compound, symmetry, system, theory, remark, result
GaB2P3, Cm, "neutral O in an interstitial position, 24 atoms/cell", PBEsol0, -, calculated widest gap near the Fermi level 1.658 eV; calculated gap between filled and empty levels 1.658 eV
LaY5As6, C2/m, -, HSE06, -, density of states within about 0.4 eV of the Fermi level 0.063 states/eV per atom
BaIrPtGa2(100), P4/nmm, 6.6 Å thick layer, r2SCAN, -, surface energy 1.03 J/m²
BaSr3Cu2Si4O14, Cm, -, r2SCAN0, -, largest spin moment on one atom 0.823 μB; energy of mixing from Ba2CuSi2O7 and Sr2CuSi2O7 in the P-421m structure -0.105 meV/atom
CeRuSn, C2/m, "(001) surface, 14.4 Å film", r2SCAN+SOC, "doubtful: the average over energy may be far from the value at the Fermi level itself, and can even change the other way", density of states within about 0.2 eV of the Fermi level 0.996 states/eV per atom
LiAuP2, C2/m, "(010) surface, 4.8 Å film", HSE06, -, ionization energy 4.96 eV
Ti6CSb2, Fm-3m, "(101) surface, 14.3 Å film", r2SCAN, doubtful, surface energy 1.41 J/m²
Y2AgAl8, Cmmm, "Al-site Sn (site 2 of 3), on 1 of 24 sublattice sites", TPSS, -, density of states within about 0.4 eV of the Fermi level 0.386 states/eV per atom
ScPt2Ga7, Fmmm, "Ga-site Si (12-fold site), on 1 of 21 sublattice sites", PBEsol, -, substitution energy 0.46 eV
Bi3InSb2Te9, -, sheet, r2SCAN, doubtful, ionization energy 5.31 eV
Ra2ScPtO6, Fm-3m, "O-site S, on 1 of 24 sublattice sites", HSE06, doubtful: the cell isn't fully relaxed, substitution energy 2.68 eV
Rh5Cu, C2/m, -, WC, doubtful: it includes the strain energy of another functional's geometry, formation energy 0.07 eV per atom